{"formula": "trigonal Ga5BP4Sb2", "sg": "P3m1, #156", "xc": "MS1", "volume [Å^3/atom]": 21.5}
{"formula": "MgHg3S4", "sg": "R3m", "xc": "MACE-MPA-0 (machine-learned potential)", "volume [Å^3/atom]": 26.1}
{"formula": "monoclinic scandium cobalt tin germanide (Sc2CoSnGe)", "sg": "C2/m, #12", "xc": "HSE06", "volume [Å^3/atom]": 18.4}
{"formula": "tetragonal magnesium silver tin selenide (MgAg2SnSe4)", "sg": "I-42m, #121", "xc": "vdW-DF2", "volume [Å^3/atom]": 30.5}
{"formula": "cubic UNi4Al intermetallic", "sg": "F-43m, #216", "case": "+1% biaxial strain in the (001) plane", "xc": "r2SCAN+rVV10", "volume [Å^3/atom]": 13.2}
{"formula": "YGeTaO6", "sg": "P312", "xc": "SevenNet-l3i5 (machine-learned potential)", "volume [Å^3/atom]": 12.5}
{"formula": "Ti4N5", "sg": "I4/m", "xc": "PBEsol", "volume [Å^3/atom]": 10.0}
{"formula": "monoclinic Cd3Zn3S2Se4", "sg": "Pm, #6", "case": "-0.8% biaxial strain in the (001) plane", "xc": "r2SCAN", "volume [Å^3/atom]": 24.3}
{"formula": "HfCuGa2", "sg": "Cmcm", "xc": "r2SCAN+SOC", "volume [Å^3/atom]": 15.6}
{"formula": "orthorhombic calcium iron silicide (CaFeSi2)", "sg": "Cmcm, #63", "case": "at 10 GPa", "xc": "PBEsol", "volume [Å^3/atom]": 15.2}
{"formula": "rhombohedral copper indium platinum oxide (CuIn2PtO6)", "sg": "R3, #146", "xc": "MACE-MPA-0 (machine-learned potential)", "volume [Å^3/atom]": 12.0}
{"formula": "Ti4FeCo3", "sg": "I4/mmm", "case": "I4/mmm order with 42% unlike pairs", "xc": "PBEsol", "volume [Å^3/atom]": 12.6}